Crystal & System & Theory & Vertical distance above the highest heavy atom of the adsorbate-free surface [Å] \\
\hline
α-cristobalite SiO2(101) with 4.9 single silanols per nm² & F atom (bonded to Ta; F-Ta 1.87 Å; one of 4 alike) of intact adsorbed TaF5, coverage 0.61 per nm² & r2SCAN+rVV10 & 1.9 \\